Interstitial Ir (Ir_i) in zinc-blende gallium(III) arsenide (F-43m) (charge +2, spin 1/2, about Cs symmetry, nucleus: As with 1 Ir at 2.42 Å and 3 Ga at 2.47 to 2.51 Å, 2.42 Å from the atom with the most spin, mean of 2 alike) was studied in PBEsol on HSE06 geometries (remark: rough, as it's sensitive to the k-mesh; the isotropic part lacks core polarization; in a test radical the isotropic part was over 25% off the all-electron value), where its isotropic ⁷⁵As hyperfine coupling a equals 7.71 MHz and its axial ⁷⁵As hyperfine coupling b (A∥ = a + 2b) equals 13.4 MHz.